Computed values

formula  case  theory  result
Si-doped antipolar orthorhombic Pbca Hf₀.₂₅Zr₀.₇₅O₂ with 6.25% of the cation sites occupied by Si  stress-free, one quasi-random Zr23Hf7Si2O64 cell  r2SCAN+rVV10  mean qB(Si) 3.27 e; mean qB(Zr) 2.69 e; mean qB(Hf) 2.73 e; mean qB(O) -1.37 e
antipolar orthorhombic (Pbca) HfO2 with Si on 3.12% of the cation sites and Ti on 3.12% of the cation sites  stress-free, one quasi-random Hf30SiTiO64 cell  r2SCAN+rVV10  mean qB(Si) 3.27 e; mean qB(Hf) 2.73 e; mean qB(Ti) 2.35 e; mean qB(O) -1.37 e